## tetragonal strontium titanate, Os atom occupying a Ti lattice site (Os_Ti), charge 0, spin 1, about C1 symmetry, nucleus: Os with 6 O at 1.93 to 2.00 Å, part of the defect and with the most spin
HSE results
remark: transition-metal guests' couplings missed their lab check; some of the distortion may be the host's own; the orbital term is left out, and may be large; the isotropic part lacks core polarization; in a test radical the isotropic part was over 25% off the all-electron value
axial ¹⁸⁹Os hyperfine coupling b (A∥ = a + 2b): 39.0 MHz